{"compound": "chalcopyrite ZnGeP2", "space_group": "I-42d, No. 122", "system": "under biaxial strain of -0.5% in the (110) plane", "lab value": "unstrained ZnGeP2 (chalcopyrite, I-42d): band gap 2.2 eV (0 K, direct)", "method": "HSE06 hybrid DFT", "computed VBM–CBM gap [eV]": 1.94}
{"compound": "FeCoNi5", "space_group": "Imm2, No. 44", "method": "EAM (force field)", "min. optical phonon freq. at Γ (imag. as negative) [cm^-1]": 71.46}
{"compound": "γ-Cu9In4", "method": "DFT-LDA", "computed VBM–CBM gap [eV]": 0.00}
{"compound": "calcite-type InBO3", "space_group": "R-3c, No. 167", "system": "uniaxially strained by -2% along [1-100]", "lab value": "unstrained InBO3 (calcite type, R-3c): a = 4.823, c = 15.456 Å", "method": "r2SCAN meta-GGA", "a [Å]": 4.785, "c [Å]": 15.64, "theoretical density [g/cc]": 5.504, "average distance from each atom to its closest neighbor [Å]": 1.532, "minimum first-shell distance around In [Å]": 2.157, "maximum distance from In to its first-shell neighbors [Å]": 2.181}